{"compound": "AlN (space group P63mc) with 1.39% Sn occupancy of the Al sites (6.7×10²⁰ Sn atoms per cm³)", "system": "without spin-orbit coupling, periodic arrangement of neutral dopant atoms, undoped bulk r2SCAN cell dimensions", "method": "TASK on r2SCAN geometries", "remark": "not checked against measurements", "computed mean energy of the majority-spin impurity band in the gap (above the valence band edge) [eV]": 3.99, "computed bottom of the majority-spin impurity band in the gap (above the valence band edge) [eV]": 3.93, "computed top of the majority-spin impurity band in the gap (above the valence band edge) [eV]": 4.02, "filling of the majority-spin impurity band in the gap [%]": 100, "share on Sn of the majority-spin impurity band in the gap [%]": 31, "share on Sn's neighbors of the majority-spin impurity band in the gap [%]": 55}
{"compound": "uncoated rutile-phase TiO2(110)", "system": "ordered monolayer of the alcohol C10H5F17O (R-OH → RO* + H*, R = 1H,1H,2H,2H-perfluorodecyl, H* on a surface anion), areal density 3.49 nm⁻², 2-molecule supercell", "method": "BEEF-vdW on rev-vdW-DF2 geometries", "remark": "this kind of calculation missed its lab check; sensitive to the slab's thickness; such changes were mostly too negative; protons moved, so the layer isn't quite the equation's product", "change in work function on coating (the step in the vacuum level, with no band bending) [eV]": -0.10}
{"compound": "non-crystalline In–Ga–Zn oxide with [In]:[Ga]:[Zn] = 3:1:1", "system": "In atom (bonded to 6 O at 2.05 to 2.40 Å), quenched, defect-free, sample ID 6", "method": "HSE06 on r2SCAN geometries", "remark": "such values missed their lab check, which had only other elements; a learned potential made the glass", "quadrupole coupling C_Q of ¹¹⁵In [MHz]": -215}
{"compound": "Ta at the Σ17 (410)[001] symmetric tilt grain boundary in fcc Cu", "system": "one solute atom per 0.79 nm²", "method": "r2SCAN", "remark": "this method missed its lab check", "segregation energy from a substitutional site in bulk Cu (negative if bound) (most stable site) [eV]": -1.09}
{"compound": "Mo", "space_group": "Im-3m", "system": "Mg-O pair (Mg on Mo's site and interstitial O), 108-site supercell, 1.84 Å apart, sharing 4 host neighbours, O beside 5 Mo", "method": "r2SCAN", "remark": "not checked against measurements; the interaction reaches far, so further shells and periodic images may matter", "binding energy (positive if they attract) [eV]": 1.295}
{"compound": "ZrCl4 adsorbate on Si(111) with a complete Si–OH termination layer", "system": "coverage 0.87 per nm², reacted: split into ZrCl3 (on O) and Cl (unbound), 1 Zr-Cl bond opened", "method": "r2SCAN+rVV10", "remark": "not checked against measurements; an idealized termination; other products may be lower", "reactive adsorption energy from the gas (negative if exothermic) [eV]": -1.54}
{"compound": "gaseous ScH(iPr)2", "system": "name: hydridodiisopropylscandium", "method": "binary-encounter-Bethe (BEB) theory on Hartree-Fock orbitals with an ωB97M-V threshold", "remark": "not checked against measurements", "electron-impact ionization rate coefficient (Maxwellian electrons, kT = 2 eV) [m³/s]": 1.1e-15, "electron-impact ionization rate coefficient (Maxwellian electrons, kT = 3 eV) [m³/s]": 6.4e-15, "electron-impact ionization rate coefficient (Maxwellian electrons, kT = 5 eV) [m³/s]": 3.4e-14, "electron-impact ionization rate coefficient (Maxwellian electrons, kT = 10 eV) [m³/s]": 1.6e-13}
{"compound": "zinc-blende GaAs", "space_group": "F-43m", "system": "B on Ga's site next to Te on As's site, charge +1, C3v symmetry, local vibrational mode: the 2nd highest of 2", "method": "PBEsol at r2SCAN's lattice", "harmonic wavenumber (64-site cell, one k-point) [cm-1]": 431}